With HISS + transition-state theory with r2SCAN prefactors, we obtain for H_i in a-In-Ga-Zn-O (In:Ga:Zn = 1:4:1) (mean over sites) (remark: a learned potential made the glass; not checked against measurements; in r2SCAN it would probably ionise first at some sites) an order of magnitude (log10) of the per-second rate of the lowest-barrier H hop among the metals at 100 °C, charge state -1 of -0.3, an order of magnitude (log10) of the per-second rate of the lowest-barrier H hop among the metals at 250 °C, charge state -1 of 3.5 and an order of magnitude (log10) of the per-second rate of the lowest-barrier H hop among the metals at 400 °C, charge state -1 of 5.6.
With HISS + transition-state theory with r2SCAN prefactors, we obtain for a doubly H-occupied O vacancy in amorphous indium gallium oxide (In/Ga = 1/2) (mean over sites) (remark: a learned potential made the glass; not checked against measurements) an order of magnitude (log10) of the per-second rate of the lowest-barrier H hop among the metals at 100 °C, charge state 0 of -1.0, an order of magnitude (log10) of the per-second rate of the lowest-barrier H hop among the metals at 250 °C, charge state 0 of 3.1 and an order of magnitude (log10) of the per-second rate of the lowest-barrier H hop among the metals at 400 °C, charge state 0 of 5.3.
Calculations on a doubly H-occupied O vacancy in amorphous indium zinc oxide (In/Zn = 1/3) (mean over sites) with HSE06 + transition-state theory with r2SCAN prefactors (remark: a learned potential made the glass; not checked against measurements; in r2SCAN it would probably ionise first at some sites; a larger cell would probably lower r2SCAN's barrier at most sites) yield a log10 of the per-second rate, lowest barrier, for 2 M–H → H₂ at charge 0 and 100 °C of -2.8, a log10 of the per-second rate, lowest barrier, for 2 M–H → H₂ at charge 0 and 250 °C of 1.8 and a log10 of the per-second rate, lowest barrier, for 2 M–H → H₂ at charge 0 and 400 °C of 4.4.
Calculations on H_i in a-Ga-Zn-O (Ga:Zn = 5:1) (mean over sites) with HSE06 + transition-state theory with r2SCAN prefactors (remark: a learned potential made the glass; not checked against measurements) yield a log10(k/s⁻¹) for the lowest-barrier M–H → hydroxyl conversion at 100 °C, q = -1 of -3.0, a log10(k/s⁻¹) for the lowest-barrier M–H → hydroxyl conversion at 250 °C, q = -1 of 1.7 and a log10(k/s⁻¹) for the lowest-barrier M–H → hydroxyl conversion at 400 °C, q = -1 of 4.3.